Calculated properties

Ba3LaCu4 [P4/mmm] / r2SCAN / density: 5.794 g/cm³ / mean distance to the nearest neighbour: 3.153 Å / lattice constant a: 3.862 Å / lattice constant c: 15.47 Å / mean distance from the Cu site to its first shell of neighbours: 3.216 Å
Cs2CrClBr5 [I4mm], -2.4% biaxial strain in the (001) plane / PBEsol / density of states within about 0.2 eV of the Fermi level: 0.895 states/eV per atom / spin polarisation near the Fermi level: 80.04 % / largest spin moment on one atom: 2.188 μB / energy relative to the unstrained cell: 1.135 meV/atom / mean in-plane stress, positive in tension: -0.403 GPa
Sc2In2Al3N7 [Cm, #8], -2.4% uniaxial strain along [010], other dimensions held / PBEsol / calculated smallest direct gap: 2.212 eV
Co4NiCu3 [R-3m], at 7.5 GPa / PBEsol / net magnetic moment: 0.84 μB per atom
Co4Ga3Pb [R-3m, #166] / PBEsol / elastic constant C33: 142.7 GPa / elastic constant C44: 39.88 GPa / Poisson's ratio (Hill average): 0.352 / longitudinal speed of sound in a polycrystal: 4.445 km/s / transverse speed of sound in a polycrystal: 2.123 km/s / elastic Debye temperature: 301.5 K
BeCdSeTe [P-4m2, #115] / M06-SX / calculated band gap: 2.24 eV
Ba5Mg [P4/mmm, #123] / HSE06 / lowest optical phonon at the zone centre (negative if imaginary): 26.91 cm⁻¹
Mn2RuGa3 [P4/mmm, #123] / PBEsol (remark: doubtful: it relaxed to a cell whose proportions differ from the given one's by over 8%) / net magnetic moment: 0.00 μB per atom
ScSn2TaO6 [Fm-3m, #225] / PBEsol / lowest optical phonon at the zone centre (negative if imaginary): -184.3 cm⁻¹ / mean electronic relative permittivity: 7.852 / long-wavelength refractive index (mean over directions): 2.802 / birefringence (extraordinary less ordinary index): 0.000
Fe7GaN2 [P4/mmm, #123] / HSE06 / calculated band gap: 0.00 eV
Ag2SnSe3 [Cmc21], -3% biaxial strain in the (001) plane / HLE17 / calculated smallest direct gap: 0.393 eV
VFe2C [Pna21] / r2SCAN (remark: doubtful) / density of states within about 0.4 eV of the Fermi level: 0.609 states/eV per atom / spin polarisation near the Fermi level: -34.85 % / largest spin moment on one atom: 2.345 μB
Sc3Cu4 [I4/mmm, #139], -0.8% biaxial strain in the (001) plane / r²SCAN+rVV10 / calculated band gap: 0.00 eV
ScRh4In3 [R-3m, #166], +6.75% shear strain between [1-100] and [0001] / PBEsol (remark: doubtful: the average over energy may be far from the value at the Fermi level itself, and can even change the other way) / density of states within about 0.2 eV of the Fermi level: 0.483 states/eV per atom
Tl3SO3F3 [R3, #146] / revPBE0 / calculated smallest direct gap: 3.936 eV / median energy of the optical transitions: 8.655 eV
HfPdSb [P-62m, #189] / HSE06 / density of states within about 0.2 eV of the Fermi level: 0.643 states/eV per atom
Ca3Ir2O6 [R-3c, #167] / PBEsol / volume: 12.1 Å³ per atom
ThCuNO [P4/nmm, #129] / r2SCAN / hole mass (harmonic mean over directions): 0.516 m_e / median energy of the optical transitions: 5.162 eV
Pb4Nb2O9 [P6_3/m, #176] / SevenNet-l3i5 (machine-learned potential) / shear modulus (Hill average): 14.65 GPa / Young's modulus (Hill average): 41.44 GPa / elastic constant C11: 128.6 GPa / elastic constant C12: 90.80 GPa / elastic constant C13: 56.02 GPa / elastic constant C33: 93.47 GPa
Rb2TeO2F4 [I4/m, #87], -2.25% uniaxial strain along [100] / DD-r²SCANH / onset of strong absorption (10 per μm): 9.606 eV / reflectance at 589 nm: 2.854 % / refractive index at 589 nm: 1.407 / extinction coefficient at 589 nm: 0.000 / refractive index at 193 nm: 1.463 / extinction coefficient at 193 nm: 0.000
1T-Nb2CS2, at 1.5 GPa / HSEsol / calculated band gap: 0.00 eV [lab value: Nb2CS2 (MXene) at ambient pressure: band gap 0 eV (a metal, no gap)]
Ba2CdS3 [Pnma, #62] / PBEsol / calculated smallest direct gap: 2.119 eV
Sc3InGa2Al4P10 [C2, #5] / PET-MAD-S 1.6 (machine-learned potential) / lowest optical phonon at the zone centre (negative if imaginary): 49.73 cm⁻¹
Sc4Se3Te3 [R-3m, #166] / r²SCAN+D3(BJ) / hole mass (harmonic mean over directions): 0.332 m_e
PtZr3S6Se2 [R-3m, #166], +1.6% uniaxial strain along [0001] / LDA / calculated smallest direct gap: 0.414 eV
WAs [P4/nmm, #129] / HSE03 / density of states within about 0.2 eV of the Fermi level: 0.387 states/eV per atom / mean Fermi velocity: 7.622 10⁵ m/s
Sn2SSe3 [P3m1, #156] / TASK / calculated band gap: 0.00 eV
V2MoNi [P4/mmm, #123], at 1.5 GPa / v2-sregTM / density of states within about 0.2 eV of the Fermi level: 1.269 states/eV per atom
Mo3Pd [Pm-3n, #223], on the lattice of Nb3Pd / SevenNet-0 (machine-learned potential) / longitudinal speed of sound in a polycrystal: 4.417 km/s / transverse speed of sound in a polycrystal: 1.575 km/s / elastic Debye temperature: 204.3 K
HfPdAgAl [P42/mmc] / r2SCAN / density: 10.30 g/cm³ / mean distance to the nearest neighbour: 2.802 Å
FeZn6 [Fm-3m, #225], +2% biaxial strain in the (111) plane / MACE-MPA-0 (machine-learned potential) / energy relative to the unstrained cell: 6.302 meV/atom / mean in-plane stress, positive in tension: 3.210 GPa
C18H10Cl2Sb2 [P21/c] / rVV10 / hole mass (harmonic mean over directions): 2.362 m_e